O-deficient, Gd-doped monoclinic ZrO$_2$ (P21/c), 12.5% of cation sites holding Gd and 3.12% of O sites empty for charge neutrality, lattice-matched to the polar phase's (001) plane under 0% biaxial strain, own minimum-energy orientation, cation disorder from a single Zr$_{28}$Gd$_4$O$_{62}$ SQS by r2SCAN+rVV10 -> Q$_{Bader}$(Gd), mean 2.20 e, Q$_{Bader}$(Zr), mean 2.67 e, Q$_{Bader}$(O), mean -1.35 e
TiSi2 (Fddd), La migration by the vacancy mechanism, on Si's site, paired with a vacancy of Si, axes a < b < c by r²SCAN (remark: not checked against measurements; may not be converged with the cell's size) -> impurity–vacancy binding energy (positive if attractive) 1.89 eV
underdense amorphous InGaZnO$_4$ of density 5.53 g/cm³, In atom (bonded to 5 O; to 6 O without the defect; 2.46 Å from the defect) at interstitial H (charge -1; as H on metal; nearest metals Ga at 1.6 Å, In at 2.5 Å, In at 2.5 Å, Zn at 2.6 Å and Ga at 2.6 Å) by r²SCAN (remark: such values missed their lab check, which had only other elements; a learned potential made the glass; usually not the lowest form at this charge) -> C_Q(¹¹⁵In) -232 MHz, EFG asymmetry parameter η 0.67
a single Mo adatom on Ta(110) with Ga in a quarter of its top layer by transition-state theory on PBEsol with r2SCAN+rVV10's prefactor (remark: not checked against measurements; the added element's arrangement is assumed) -> per-path rate constant for hopping in the lowest-barrier direction at 25 °C 1.4e-11 s⁻¹, per-path rate constant for hopping in the lowest-barrier direction at 100 °C 7.7e-07 s⁻¹, per-path rate constant for hopping in the lowest-barrier direction at 250 °C 0.19 s⁻¹, per-path rate constant for hopping in the lowest-barrier direction at 400 °C 190 s⁻¹
cyclic surface species cyclo[CH$_2$CH$_2$CH$_2$CH$_2$CH$_2$] on the mixed aluminum/cobalt-terminated CoAl(110) face by r2SCAN+rVV10//rev-vdW-DF2 (remark: the same calculation in rev-vdW-DF2 missed its lab check; the slab's lower magnetic state isn't used) -> adsorbate binding energy (negative = attractive) -0.63 eV, E$_f$ (vs. CH$_4$(g), H$_2$(g)) 3.30 eV
SiO$_2$ glass, reaction Si-O + NH3 → Si-NH2 + H-O of one molecule with one Si-O bond, initial state with the molecule next to one representative site: d(Si–O) = 1.61 Å, ∠Si–O–Si = 158°, attacked Si neighbors 4 O, leaving O neighbors 2 Si by r2SCAN+rVV10 (remark: a learned potential made the glass; other bonds change too) -> Bader effective charge of the Si being attacked 3.27 e, Bader charge of the leaving oxygen -1.64 e, atoms-in-molecules (AIM) net charge of the molecule's nitrogen -1.33 e, q$_{Bader}$(transferred H) 0.47 e
β-Si$_3$N$_4$(0001) surface with 6.0 NH$_2$ groups and 6.0 NH groups per nm², etch step (*N)2GeF2 + HF(g) + H2O(g) → (*N)GeF3···*NH + H2O(g) (HF adding across the Ge-N back bond, with H2O as the proton's relay; once the site has reacted with 1 HF; Ge in place of the reacting Si atom; the site also has a dative bond to *NH2), periodic slab with a lateral area of 1.50 nm² by RPBE//r2SCAN+rVV10 (remark: r2SCAN+rVV10 missed its lab check on barriers; a lower adsorbed state, with the proton already passed, may exist) -> activation energy from the adsorbed state 1.16 eV
diamond-cubic Ge (Fd-3m), point defect C$_\text{i}$, at the measured lattice, charge 0, Cs symmetry, local vibrational mode: the 3rd highest of 3 by r²SCAN (remark: the ground state's spin is unsure) -> harmonic wavenumber ν̃ 321 cm⁻¹, harmonic mode frequency ω (64-site supercell, Brillouin zone sampled at one point) 316 cm⁻¹, ω$_{harm}$ (¹²C → ¹³C at the defect's C) 317 cm⁻¹
the reaction CH2C(C)CH2* → CH2CC* + CH2* on Mo/N-terminated β-Mo2N(001) by rev-vdW-DF2 (remark: not checked against measurements; the program warned about an electronic state) -> ΔE$_r$ (each adsorbed species calculated separately) 0.30 eV
Nb$_4$B$_3$C$_2$ (Cmcm), after r2SCAN structural relaxation, unit cell with c < a < b by LAK + Boltzmann transport with a constant mean free path (remark: the same calculation in r2SCAN missed its lab check; so anisotropic that a polycrystal's value can lie far from the mean) -> apparent carrier conc. n$_{Hall}$ at 295 K (from magnitude of avg. R$_H$) 1.17 ×10²² cm⁻³, Hall-effect mobility at 295 K per nm of carrier mean free path 2.54 cm² V⁻¹ s⁻¹
ZrCuGeAs (P4/nmm), relaxed using the r2SCAN functional by LAK + Boltzmann transport with a constant mean free path (remark: not checked against measurements) -> three-axis average of the transverse orbital MR at a field-mean free path product of 100 T nm 4.0 %, three-axis average of the transverse orbital MR at a field-mean free path product of 1000 T nm 130 %, orbital Δρ/ρ (B ∥ I, three-axis average, Bℓ = 100 T nm) 2.4 %, orbital Δρ/ρ (B ∥ I, three-axis average, Bℓ = 1000 T nm) 68 %
amorphous InGaZnO_x (In/Ga/Zn molar ratio 1/3/6), O atom (bonded to 1 In, 1 Ga and 2 Zn; 2.72 Å from the defect) at an O vacancy (charge 0; the missing O was bonded to 1 In, 1 Ga and 2 Zn; nearest metals Ga at 1.7 Å, Zn at 1.7 Å, Zn at 1.9 Å, In at 2.8 Å and Ga at 3.5 Å) by LAK on r2SCAN geometries (remark: such values missed their lab check; a learned potential made the glass) -> ¹⁷O quadrupolar coupling constant C_Q -2.36 MHz
amorphous HfO$_2$ film surface with an areal OH density of 6.7/nm², tetrakis(dimethylamido)hafnium adsorbed on a full inhibitor layer of butylamine (bound by BuNH2 + OH* → C4H10N* + H2O; 4.2 per nm²), lateral cell area: 1.19 nm² by transition-state theory on HSE06-D3(BJ)//r2SCAN+rVV10 (remark: not checked against measurements; one patch of a glass that a learned potential made; with estimated vibrations) -> lg(k$_{des}$/s⁻¹), molecular desorption, T = 150 °C 11.1, lg(k$_{des}$/s⁻¹), molecular desorption, T = 250 °C 12.7
aqueous cleavage of the Si-O bond of Si(OH)-O at a bridgehead of the cage Si(OSiH2O)3SiH (a cluster model of SiO2) by acid hydrolysis with H3O⁺, 3 additional explicit water molecules, 1 M etchant, associative mechanism by ωB97M-V/C-PCM//B3LYP-D4 (remark: this method missed its lab check; probably too high, as the hydronium must stay beside the bond) -> G(reactant complex) − G(separated reactants) at 25 °C 49.2 kJ/mol, ΔG‡(TS1) vs. separated reactants (Si–O formation + H transfer, 25 °C) 94.0 kJ/mol, G$_{rel}$ of the 1st intermediate (adduct, T = 25 °C, referenced to separated reactants) 95.1 kJ/mol, ΔG‡(TS2, H transfer) measured from the separated reactants at 25 °C 94.2 kJ/mol, Gibbs energy ΔG of the 2nd intermediate (addition complex) relative to the infinitely separated reactants at 25 °C 84.8 kJ/mol, ΔG(isolated reactants → TS3) at 25 °C with Si-O bond breaking and H transfer in TS3 95.7 kJ/mol
4-layer stack of GaSe in AbbA BccB CaaC AbbA stacking, stacking sequence read from the bottom up, capital letters denote anions by HSE06 on r2SCAN+rVV10 geometries (remark: not checked against measurements) -> calculated bandgap energy 2.1 eV
wurtzite AlN, 180° domain wall, (21-30) wall plane, array of kinks spaced 2.5 cells apart on an IDB*, wall moves as the kinks move, +5% equibiaxial strain in the (0001) plane by r²SCAN (remark: not checked against measurements) -> DW energy 213.9 mJ/m², barrier to domain-wall propagation by one step, whole wall moving together 114.8 mJ/m², polarization difference across the domain wall 223.0 μC cm⁻²
Ta$_2$N (P-31m), point defect Ag$_\text{i}$ by PBEsol on r2SCAN geometries (remark: not checked against measurements) -> dissolution energy of Ag, referenced to bulk Ag 7.73 eV
CoSi$_2$ (Fm-3m), free-standing [100] nanowire (d = 1.64 nm), 90 atoms/cell, cell formula Co$_{30}$Si$_{60}$ by PBEsol on rescaled r2SCAN geometries (remark: partly reconstructed from the ideal cut) -> density of states at the Fermi level 0.428 states/(eV atom)
3-layer MoSe$_2$ slab with the stacking sequence AbA-CaC-AbA, site order bottom to top, uppercase = anion, symmetric double-gate doping, T$_{el}$ = 300 K, fixed ions by rev-vdW-DF2 (remark: not checked against measurements; rough if the carriers fill a light pocket) -> E$_F$ relative to the VBM (p$_s$ = 3×10¹³ cm⁻²) -62 meV, E$_F$ relative to the VBM (p$_s$ = 1×10¹³ cm⁻²) -7 meV, E$_F$ relative to the VBM (p$_s$ = 0.3×10¹³ cm⁻²) 32 meV, Fermi level (CBM set to zero) when doped with 0.3×10¹³ electrons per square centimetre -69 meV, Fermi level (CBM set to zero) when doped with 1×10¹³ electrons per square centimetre -36 meV, Fermi level (CBM set to zero) when doped with 3×10¹³ electrons per square centimetre -2 meV
Σ21 (111) twist grain boundary in fcc Cu by r²SCAN -> r$_{void}$,max (void center to nearest nucleus) 1.79 Å
amorphous Si$_{30}$B$_8$O$_{72}$ (borosilicate glass, 4 B : 15 Si), one Ar atom, deepest energy well in a single cell, centered 3.22 Å from the closest atom of the undisturbed matrix, with a closest contact of 3.27 Å between Ar and O by r2SCAN+rVV10 (remark: not checked against measurements; the glass is a bond-switching model) -> binding energy of the dissolved species in the host (free gas as zero, negative if bound) -0.28 eV, ZPE correction to the solution energy 0.01 eV
amorphous indium-zinc oxide (1:1 In:Zn), O atom (bonded to 3 Zn; 3.57 Å from the defect) at an O vacancy (charge 0; the missing O was bonded to 2 In and 1 Zn; nearest metals In at 1.7 Å, Zn at 1.7 Å, In at 1.8 Å, Zn at 3.4 Å and Zn at 3.5 Å) by HSE06 on r2SCAN geometries (remark: such values missed their lab check; a learned potential made the glass) -> ¹⁷O quadrupolar coupling constant C_Q 4.08 MHz
the reaction Ni(acac)2* + H* → Ni(acac)* + Hacac* on Ni/Si-terminated NiSi(111), Hacac: acetylacetone (enol), acac: acetylacetonate by RPBE//rev-vdW-DF2 (remark: this method puts whole depositions too far uphill; an adsorbed state has a lower form, perhaps behind a barrier) -> ΔE$_r$ (each adsorbed species calculated separately) -1.19 eV
aqueous-phase Si-N cleavage by HF + HCl in Si(NH$_2$)$_3$-NHSiH$_3$ (SiN cluster model), 3 further explicit waters, etchant at 1 mol/L, its parts already together, a second alternative to the lowest path found, associative path by PBE0-D3(BJ)/SMD//B3LYP-D4 (remark: this method missed its lab check; ωB97M-V's Si-N barriers are far below those from measured etch rates) -> activation free energy at 25 °C (largest rise from the reactants or any earlier minimum) 64.0 kJ/mol